Calculated properties

At the LAK on r2SCAN geometries level, an O atom (neighbours Zn at 1.95 Å (which has 4 O), Zn at 2.03 Å (5 O), Zn at 2.11 Å (4 O), In at 2.19 Å (5 O); 1.75 Å from the defect) at an O vacancy (charge +2; the missing O was bonded to 1 In and 2 Zn; nearest metals Zn at 2.2 Å, In at 2.2 Å, Zn at 2.2 Å, Zn at 2.5 Å and Zn at 2.8 Å) in a-In-Zn-O (cation ratio In:Zn = 1:3) (remark: such values missed their lab check; a learned potential made the glass; the sign means little, as η is near 1) shows an oxygen-17 quadrupolar coupling C_Q of 2.75 MHz and an EFG asymmetry parameter η of 0.96.
According to LAK on r2SCAN geometries, an O atom (bonded to 1 In, 1 Ga and 1 Zn; 3.30 Å from the defect) at an O vacancy holding one H (charge -1; as H on metal; the missing O was bonded to 2 In and 2 Zn; nearest metals Zn at 1.8 Å, Zn at 1.9 Å, In at 2.4 Å, In at 3.1 Å and Zn at 3.5 Å) in amorphous In-Ga-Zn oxide (In:Ga:Zn = 2:1:3) (remark: such values missed their lab check; a learned potential made the glass; the structure isn't a minimum in HSE06; it may ionize in a larger cell; metals trap two of the electrons, and in HSE06 such forms are almost never as stable as charge +1) has an oxygen-17 quadrupolar coupling C_Q of 2.78 MHz.
At the HSE06 on r2SCAN geometries level, an O atom (bonded to 1 In and 2 Ga; 3.11 Å from the defect) at an O vacancy (charge 0; the missing O was bonded to 1 In and 2 Ga; nearest metals Ga at 1.5 Å, In at 1.5 Å, Ga at 2.5 Å, Ga at 3.3 Å and In at 3.4 Å) in a-In-Ga-O (cation ratio In:Ga = 1:2) (remark: such values missed their lab check; a learned potential made the glass) shows an oxygen-17 quadrupolar coupling C_Q of 5.78 MHz.
According to HSE06 on r2SCAN geometries, an O atom (bonded to 1 In and 2 Zn; to 2 In and 2 Zn without the defect; 2.96 Å from the defect) at an O vacancy holding two H (charge 0; as two H on metals; the missing O was bonded to 4 In; nearest metals In at 2.1 Å, In at 2.3 Å, In at 2.4 Å, In at 2.8 Å and Zn at 3.7 Å) in a-In-Zn-O (cation ratio In:Zn = 2:1) (remark: such values missed their lab check; a learned potential made the glass; the sign means little, as η is near 1) has an oxygen-17 quadrupolar coupling C_Q of 2.85 MHz.
At the LAK on r2SCAN geometries level, an O atom (bonded to 4 In; 3.55 Å from the defect) at interstitial H (charge +1; as a hydroxyl; nearest metals Ga at 2.4 Å, In at 2.6 Å, Zn at 2.9 Å, In at 3.1 Å and In at 3.2 Å) in amorphous In-Ga-Zn oxide (In:Ga:Zn = 5:1:6) (remark: such values missed their lab check; a learned potential made the glass) shows an oxygen-17 quadrupolar coupling C_Q of 3.00 MHz.
At the HSE06 on r2SCAN geometries level, an O atom (bonded to 2 Ga and 2 Zn; 2.64 Å from the defect) at an O vacancy (charge +2; the missing O was bonded to 2 Ga and 1 Zn; nearest metals Ga at 1.9 Å, Zn at 2.3 Å, Ga at 2.6 Å, Zn at 3.2 Å and Zn at 3.2 Å) in amorphous In-Ga-Zn oxide (In:Ga:Zn = 1:2:1) (remark: such values missed their lab check; a learned potential made the glass) shows an oxygen-17 quadrupolar coupling C_Q of 2.55 MHz.
According to HSE06 on r2SCAN geometries, an O atom (bonded to 2 In, 1 Ga and 1 Zn; to 1 In, 1 Ga and 1 Zn without the defect; 3.53 Å from the defect) at an O vacancy (charge 0; the missing O was bonded to 1 In, 1 Ga and 1 Zn; nearest metals Zn at 1.6 Å, Ga at 1.6 Å, In at 2.2 Å, Ga at 3.2 Å and Ga at 3.7 Å) in a-InGaZnO (In:Ga:Zn = 3:2:1) (remark: such values missed their lab check; a learned potential made the glass) has an oxygen-17 quadrupolar coupling C_Q of -3.57 MHz.
At the HSE06 on r2SCAN geometries level, an O atom (bonded to 3 In; 2.54 Å from the defect) at an O vacancy holding two H (charge +2; as one H on metal and a hydroxyl; the missing O was bonded to 3 In and 1 Ga; nearest metals Ga at 2.0 Å, In at 2.1 Å, In at 2.2 Å, In at 2.4 Å and In at 3.6 Å) in a-In-Ga-O (cation ratio In:Ga = 3:1) (remark: such values missed their lab check; a learned potential made the glass) shows an oxygen-17 quadrupolar coupling C_Q of 5.27 MHz.